First-principles data

Crystal, Symmetry, System, measured, Theory, Remark, Mean electron mass [m_e]
B5N3PAs, Imm2, -, -, r²SCAN, -, 0.34
Al2InAg3Se6, I-42d, -, -, r²SCAN, -, 0.14
SnCdO2, Pmm2, at a pressure of 8 GPa, -, r²SCAN+rVV10, -, 0.28
Sn2Si5C, I-4, -, -, PBEsol, doubtful: the gap is so narrow that the bands may be inverted, 0.24
Sn2BiScBa2O9, Cmmm, -, -, PBEsol, -, 0.57
SrBa3Ge2O6, P-3m1, "(10-10) biaxial strain, ε_∥ = +2%, ε_⊥ = 0", -, HSE06, doubtful, 0.96
β-silver gallium oxide, -, under biaxial strain of -0.5% in the (100) plane, -, TM, -, 0.23
Ti2ZrHfO8, Cm, -, -, r²SCAN, -, 0.94
GeSn2Zn3O6, P4mm, at a pressure of 3 GPa, -, LDA, -, 0.67
Mg2SSe, P3m1, -, -, PBEsol+SOC, -, 0.22
HgBe3Se4, P-43m, -, -, SCAN, -, 0.16
hexagonal tungsten trioxide, P6/mmm, -, "WO3 (P21/c): electron mass = 0.9 m_e (298 K, approximate value)", AM05, -, 0.23
C6H18Cr2N12, R-3, -1.6% [1-100] uniaxial strain, -, rVV10, doubtful, 5.26
Al2SSe2, I41md, -, -, AM05, -, 0.35
GaAl4As5, I-4m2, +1% uniaxial strain along [110], -, r²SCAN, doubtful, 0.34
GaInSSe, Pmn21, -, -, LDA, doubtful: it relaxed to a cell whose proportions differ from the given one's by over 8%, 0.20
HgLiTlTe2, I-4m2, -, -, PBEsol, -, 0.44
Al4SiC4, P63mc, -3% biaxial strain in the (0001) plane, -, HSE06, -, 0.33
Mo2O2ICl7, P1, under biaxial strain of -0.75% in the (100) plane, -, rev-vdW-DF2, -, 1.21
SiH3BrClF, Pnma, -, -, HSE06+D3(BJ), -, 3.04
ZrHfSr3O7, I4mm, in the Sr3HfTiO7 lattice, -, revTPSS, -, 0.49
potassium hydrosulfide, Pmm2, -, -, LDA, -, 0.46
ScHSSe, Cmc21, under biaxial strain of +1% in the (010) plane, -, LDA, -, 1.01
C30H36Br2N2S4, P-1, -, -, rVV10, doubtful: the gap is so narrow that the bands may be inverted, 1.57